DFT results

We ran HSE06+D3 on a two-dimensional crystal of NbS2H (R3m, No. 160) (thickness of 3 layers) and found that its calculated Eg (direct) is 2.886 eV.

When a (11-20)-oriented surface of Li4SrAs2 (R-3m, No. 166) (6.6 Å slab) is calculated with mBEEF, the calculated Eg (direct) is 1.100 eV.

We ran DFT (LDA) on a two-dimensional crystal of 2H-WTe2 (P6_3/mmc, No. 194) (thickness of 4 layers) and found that its calculated Eg (direct) is 0.979 eV.

When CdHgZn2Te4 (Cm, No. 8) is calculated with HSE12, the calculated Eg (direct) is 1.547 eV.

We ran vdW-DF2 on ScI3 (R-3) and found that its calculated Eg (direct) is 2.206 eV.

We ran DFT (LDA) on the (010) surface of AgHg2InS4 (Cm) (4.1 Å film) and found that its calculated Eg (direct) is 2.110 eV.

When CaC4O4 (I4_1/amd, No. 141) is calculated with DFT-PBEsol, the calculated Eg (direct) is 3.814 eV.

When a (110)-oriented surface of BaCuBi (I4_1md, No. 109) (5.0 Å slab) is calculated with DFT-HSE06, the calculated Eg (direct) is 0.832 eV.